DFT results

At the BEEF-vdW level, the (100) surface plane of RhTi₇ in #71 (7.7 Å film) (remark: doubtful: it includes the strain energy of another functional's geometry) shows a surface energy of 2.00 J/m2. At the DFT-PBEsol level, V(Nb)[0] (site 1 of 5) in Sn₃PtNb₁₂ in #47 (32-atom cell) shows a density of states within about 0.4 eV of the Fermi level of 0.957 states/eV per atom. According to SevenNet-0 (machine-learned potential), Cu4Hg2SnPbSe8 in Imm2 has an energy of formation of -0.24 eV/atom. According to DFT-r2SCAN, Au substituting for Tl (site 1 of 2) in KTl in P63/mmc (1 in 16) has a largest spin moment on one atom of 0.128 μB. According to DFT-HSE06, Ca2IrSi in R3m has a density of states within about 0.4 eV of the Fermi level of 0.592 states/eV per atom. At the DFT-HSE06 level, a thin (001)-oriented layer of BiNbZr₃ (about 11 Å thick (on the ordered crystal's own axes)) shows a density of states within about 0.2 eV of the Fermi level of 0.963 states/eV per atom. At the DFT-PBEsol level, Ga₈SiGe₃O₄ in #5 shows a volume of 16.9 Å³/atom. According to DFT (LDA), the (112̄0) surface plane of NiPtSr₂O₆ in #148 (8.3 Å film) has a density of states within about 0.2 eV of the Fermi level of 0.901 states/eV per atom. At the DFT-HSE06 level, SnHfSi₂O₈ in #65 shows a computed widest gap near the Fermi level of 4.793 eV and a computed gap between filled and empty levels of 4.793 eV. At the DFT-HSE06 level, a (010) film of Co2Ni3As2 (about 11 Å thick (on the ordered crystal's own axes), with Ru for the outermost Co) shows a computed band gap of 0.00 eV. According to DFT-HSE06, the (001) surface plane of AgV₄Te₈ in #216 (10.9 Å film) has a net moment of 0.54 μB/atom. According to PET-OMat-S (machine-learned potential), Ba3SrBi2S in Immm has an elastic Debye temperature of 159.2 K. According to DFT (LDA), Sr2Pd2Si3Ge3 in C2 (remark: doubtful: it includes the strain energy of another functional's geometry) has an energy of formation of -0.62 eV/atom. At the BEEF-vdW level, the (001) surface plane of Al₂Pd₅ in #15 (10.7 Å film) shows a work function of 4.78 eV. At the DFT-PBEsol level, the (110) surface of LiNbIrAl in F-43m (6.5 Å film) shows a work function of 3.79 eV. According to rMS-RPBEl, a thin (100)-oriented layer of NiPd₂Pt₂Fe₄ (about 11 Å thick (on the ordered crystal's own axes), with Ag for the outermost Pd) has a largest spin moment on one atom of 3.082 μB. At the DFT-PBEsol level, the (0001) surface plane of Al₄Cu₂Fe in #166 (19.7 Å film) shows a mean distance to the nearest neighbour of 2.460 Å, a distance between the film's outermost nuclei of 18.05 Å and a shortest distance between two atoms of 2.435 Å. According to DFT (LDA), Zn₄PtBa in #51 has a density of states within about 0.4 eV of the Fermi level of 0.454 states/eV per atom. According to HISS, AgLaSeTe in #166 has a computed band gap of 2.54 eV. At the MACE-MPA-0 (machine-learned potential) level, AuCr₂Se₄ in #227 shows a bulk modulus of 60 GPa. According to SOGGA, the (11-20) surface of YNi2Cu in R-3m (8.1 Å film) has a work function of 4.08 eV. According to N12, CoIr₂Pt₃ in #65 has an energy of formation of 0.07 eV/atom. According to DFT (LDA), a neutral P interstitial in Y2Pd6P3 in P31m (33-atom cell) has a density of states within about 0.4 eV of the Fermi level of 0.423 states/eV per atom. According to DFT-HSE06, the (110) surface plane of WFe₅Si₄ in #123 (3.8 Å film) (remark: doubtful: it includes the strain energy of another functional's geometry) has a surface energy of 1.61 J/m2.